nitrogen adatom layer on the aluminum-terminated Al3Ta(110) surface (1.4 nm² surface supercell) was studied in r2SCAN+rVV10//rev-vdW-DF2 (remark: not checked against measurements; the surface itself rearranges; lies above a mixture of thinner and denser layers in rev-vdW-DF2; may be too high, as it was run without spin), where its integral formation energy per adsorbate at 4.3 nm⁻², referred to gaseous N2 equals -0.93 eV and its integral formation energy per adsorbate at 6.5 nm⁻², referred to gaseous N2 equals -0.89 eV.
Within RPBE ΔSCF on r2SCAN+rVV10 geometries, a surface Co atom (bonded to 7 Si, and to Si of the adsorbate; 0.5 Å below the adsorbate-free surface's top heavy atom) beside reacted SiH4 (split into SiH3 (on Co) and H (on Co and Si)) on clean Si-Co-Si trilayer-terminated CoSi2(111) (adsorption density 0.91 nm⁻²) (remark: its lab check passed, but had no case like this; its calibration, in a metal, may not carry over; other products may be lower) is found to have a Co 2p3/2 core-electron binding energy (CEBE) from EF on a scale anchored to one measured line of 778.58 eV.
substitutional Al on the In site near the amorphous Al2O3/bixbyite In2O3(001) interface (6.6 Å past interface 1 into the bixbyite In2O3) was studied in DFT-HSE06 (remark: one site in one model; this method missed its lab check), where its ε(+2/0) above EV of bixbyite In2O3 equals 1.02 eV.
the asymmetric 43.2° grain boundary (5 -8 4)/(-10 -2 1) (Σ35) in L12 Al3Sc was studied in DFT-PBEsol (remark: not checked against measurements), where its GBE equals 1.12 J m-2.